{"compound": "substitutional chlorine impurity (Cl_O) in amorphous InGaZnO4", "system": "original O-site coordination: Ga, Zn and In at 1.86, 1.97 and 2.21 Å, respectively", "method": "HSE06", "remark": "a learned potential made the glass; not checked against measurements; one site in one model; one of its charges may have a lower form; includes a lasting rearrangement of the glass; in a larger cell the conduction band may take its electrons", "transition level (-/+) below Ec [eV]": -0.80}